DFT results

Compound, Case, Method, Remark, Result
oxygen vacancy (V_O) close to the interface between amorphous HfO2 and amorphous SiO2 (model 2), "in the amorphous HfO2, 0.3 Å away from interface 1", HSE06, one site in one model; a metastable level; this method missed its lab check, "trap energy ET − EV for the +1/0 transition, with respect to the a-HfO2 valence band 2.62 eV"
interstitial O near the a-HfO2/a-Al2O3 interface, "distance to interface 2 = 4.4 Å, in a-HfO2, local coordination 1 Hf + 2 O at q = +2, 3 Hf at q = -2", TASK, one site in one model; one charge is only metastable; the same calculation in HSE06 missed its lab check, "trap energy ET − EV for the +2/+1 transition, with respect to the a-HfO2 valence band -1.02 eV"